MgMnNi2C (P4/mmm) / r²SCAN / ω_p 2.71 eV / root-mean-square Fermi velocity 3.22 ×10⁵ m/s / product of electrical resistivity ρ and carrier mean free path λ 22.2 ×10⁻¹⁶ Ω m² / plasma frequency along the direction where it is lowest 2.59 eV / ω_p,max 2.95 eV / best-axis ρλ 18.3 ×10⁻¹⁶ Ω m²
monoclinic Y3RuSn3 (No. 12) / r²SCAN / ω_p 2.44 eV / root-mean-square Fermi velocity 3.07 ×10⁵ m/s / product of electrical resistivity ρ and carrier mean free path λ 28.0 ×10⁻¹⁶ Ω m² / plasma frequency along the direction where it is lowest 1.76 eV / ω_p,max 2.89 eV / best-axis ρλ 21.9 ×10⁻¹⁶ Ω m²
monoclinic Zr2CoSi (No. 11) / r²SCAN / ω_p 2.34 eV / root-mean-square Fermi velocity 2.03 ×10⁵ m/s / product of electrical resistivity ρ and carrier mean free path λ 20.4 ×10⁻¹⁶ Ω m² / plasma frequency along the direction where it is lowest 1.94 eV / ω_p,max 2.62 eV / best-axis ρλ 16.4 ×10⁻¹⁶ Ω m²
monoclinic BaIr2Si2 (No. 14) / r²SCAN / ω_p 2.34 eV / root-mean-square Fermi velocity 3.76 ×10⁵ m/s / product of electrical resistivity ρ and carrier mean free path λ 35.7 ×10⁻¹⁶ Ω m² / plasma frequency along the direction where it is lowest 1.53 eV / ω_p,max 3.15 eV / best-axis ρλ 20.4 ×10⁻¹⁶ Ω m²
hexagonal Ni5Zn (No. 189) / r²SCAN / ω_p 5.44 eV / root-mean-square Fermi velocity 3.03 ×10⁵ m/s / product of electrical resistivity ρ and carrier mean free path λ 7.62 ×10⁻¹⁶ Ω m² / plasma frequency along the direction where it is lowest 5.05 eV / ω_p,max 5.63 eV / best-axis ρλ 7.50 ×10⁻¹⁶ Ω m²
cubic HfRhPdCu (No. 216) / r²SCAN / ω_p 4.25 eV / root-mean-square Fermi velocity 4.43 ×10⁵ m/s / product of electrical resistivity ρ and carrier mean free path λ 13.7 ×10⁻¹⁶ Ω m²
TaFeB (P-62m) / r²SCAN / ω_p 2.32 eV / root-mean-square Fermi velocity 2.37 ×10⁵ m/s / product of electrical resistivity ρ and carrier mean free path λ 25.1 ×10⁻¹⁶ Ω m² / plasma frequency along the direction where it is lowest 1.78 eV / ω_p,max 3.13 eV / best-axis ρλ 15.0 ×10⁻¹⁶ Ω m²
rhombohedral Y3MnNi8 (No. 160) / r²SCAN / ω_p 2.76 eV / root-mean-square Fermi velocity 2.74 ×10⁵ m/s / product of electrical resistivity ρ and carrier mean free path λ 19.1 ×10⁻¹⁶ Ω m² / plasma frequency along the direction where it is lowest 2.72 eV / ω_p,max 2.78 eV / best-axis ρλ 18.8 ×10⁻¹⁶ Ω m²
Mg8IrZn2 (Imm2) / r²SCAN / ω_p 5.38 eV / root-mean-square Fermi velocity 7.89 ×10⁵ m/s / product of electrical resistivity ρ and carrier mean free path λ 14.2 ×10⁻¹⁶ Ω m² / plasma frequency along the direction where it is lowest 4.55 eV / ω_p,max 5.86 eV / best-axis ρλ 11.8 ×10⁻¹⁶ Ω m²
Co3PdSb12 (R-3) / r²SCAN / ω_p 1.75 eV / root-mean-square Fermi velocity 3.23 ×10⁵ m/s / product of electrical resistivity ρ and carrier mean free path λ 55.9 ×10⁻¹⁶ Ω m² / plasma frequency along the direction where it is lowest 1.70 eV / ω_p,max 1.78 eV / best-axis ρλ 54.0 ×10⁻¹⁶ Ω m²
Mg2RhPt (P4/mmm) / r²SCAN / ω_p 6.06 eV / root-mean-square Fermi velocity 8.54 ×10⁵ m/s / product of electrical resistivity ρ and carrier mean free path λ 12.4 ×10⁻¹⁶ Ω m² / plasma frequency along the direction where it is lowest 5.91 eV / ω_p,max 6.13 eV / best-axis ρλ 11.7 ×10⁻¹⁶ Ω m²
Sc2NiAs2 (P63mc) / r²SCAN / ω_p 0.93 eV / root-mean-square Fermi velocity 2.34 ×10⁵ m/s / product of electrical resistivity ρ and carrier mean free path λ 187 ×10⁻¹⁶ Ω m² / plasma frequency along the direction where it is lowest 0.83 eV / ω_p,max 0.97 eV / best-axis ρλ 170 ×10⁻¹⁶ Ω m²